Simulation summary

r2SCAN+rVV10 gives a free-standing (-111) film of 5 cation layers cut from monoclinic (P21/c) HfO2 (with 2 H2O taken up on each face per 44 Å² cell) (remark: not checked against measurements; sensitive to the arrangement of H; the k-mesh can miss a band edge) a χ (bulk CBM, two-surface average) of 1.98 eV.
HSE06 on r2SCAN+rVV10 geometries gives a free-standing (-111) slab of monoclinic (P21/c) ZrO2 with 3 cation layers (4 H2O(ads) per side per cell, cell area 44 Å²) (remark: not checked against measurements; some molecules are loosely bound and turn easily; sensitive to the arrangement of H; the k-mesh can miss a band edge) an electron affinity from the bulk band edge for the surface with the higher vacuum level of 2.05 eV and an E_ea relative to the bulk conduction-band edge (face with the lower vacuum energy) of 1.14 eV.